Calculations on interstitial H in amorphous In-Ga-Sn-Zn oxide (In:Ga:Sn:Zn = 2:1:1:2) (charge -1, as a hydroxyl whose O is bonded to Ga at 1.93 Å, Zn at 2.01 Å, In at 2.42 Å, with the next O 2.77 Å from H) with DFT (r2SCAN) (remark: a learned potential made the glass; this method's wavenumbers just missed their lab check) yield a harmonic O-H stretch wavenumber of 3207 cm-1, a O-H bond length of 0.986 Å and a Bader charge of H of 0.50 e.

With DFT (r2SCAN), we obtain for interstitial H in a non-crystalline In-Ga-Sn mixed oxide (In:Ga:Sn = 4:1:1 by moles of metal) (+1 charge state, Ga–OH–Sn hydroxyl, d(Ga–O) = 1.93 Å, d(Sn–O) = 2.23 Å, d(H···O) = 2.26 Å to the next O) (remark: a learned potential made the glass; this method's wavenumbers just missed their lab check) a harmonic O-H stretch wavenumber of 3642 cm-1, a O-H bond length of 0.973 Å and a Bader charge of H of 0.60 e.

Calculations on interstitial H in a non-crystalline In-Hf-Zn mixed oxide (In:Hf:Zn = 3:1:2 by moles of metal) (+1 charge state, hydroxyl O coordinated to Zn (2.12 Å), Hf (2.20 Å) and Zn (2.31 Å), H 1.82 Å from its second-nearest O) with DFT (r2SCAN) (remark: a learned potential made the glass; this method's wavenumbers just missed their lab check) yield a harmonic O-H stretch wavenumber of 3394 cm-1, a O-H bond length of 0.980 Å and a Bader charge of H of 0.59 e.

Calculations on interstitial H in a non-crystalline In-Ga-Mg mixed oxide (In:Ga:Mg = 1:1:1 by moles of metal) (+1 charge state, Mg–OH–In hydroxyl, d(Mg–O) = 1.97 Å, d(In–O) = 2.14 Å, d(H···O) = 1.6 Å to the next O) with DFT (r2SCAN) (remark: a learned potential made the glass; this method's wavenumbers just missed their lab check) yield a harmonic O-H stretch wavenumber of 3165 cm-1, a O-H bond length of 0.991 Å and a Bader charge of H of 0.62 e.

With DFT (r2SCAN), we obtain for interstitial H in a non-crystalline In-W-Zn mixed oxide (In:W:Zn = 3:1:2 by moles of metal) (-1 charge state, OH with O bonded to Zn (1.99 Å) and In×2 (2.31/2.35 Å), d(H···O) = 1.75 Å to the next O) (remark: a learned potential made the glass; this method's wavenumbers just missed their lab check) a harmonic O-H stretch wavenumber of 3248 cm-1, a O-H bond length of 0.988 Å and a Bader charge of H of 0.61 e.

With DFT (r2SCAN), we obtain for interstitial H in amorphous SnO2 (charge +1, as a hydroxyl whose O is bonded to Sn at 2.12 Å, Sn at 2.15 Å, with the next O 2.11 Å from H) (remark: a learned potential made the glass; this method's wavenumbers just missed their lab check) a harmonic O-H stretch wavenumber of 3642 cm-1, a O-H bond length of 0.972 Å and a Bader charge of H of 0.64 e.

With DFT (r2SCAN), we obtain for interstitial H in amorphous In2O3 (charge -1, as a hydroxyl whose O is bonded to In at 2.34 Å, In at 2.37 Å, In at 2.38 Å, In at 2.48 Å, with the next O 1.76 Å from H) (remark: a learned potential made the glass; this method's wavenumbers just missed their lab check) a harmonic O-H stretch wavenumber of 3365 cm-1, a O-H bond length of 0.983 Å and a Bader charge of H of 0.60 e.

Calculations on interstitial hydrogen in amorphous InGaZnO₄ (charge +1 (hydroxyl), O–Zn bond lengths 2.03 and 2.07 Å, O–In 2.35 Å, H to next O 2.41 Å) with DFT (r2SCAN) (remark: a learned potential made the glass; this method's wavenumbers just missed their lab check) yield a harmonic O-H stretch wavenumber of 3677 cm-1, a O-H bond length of 0.970 Å and a Bader charge of H of 0.58 e.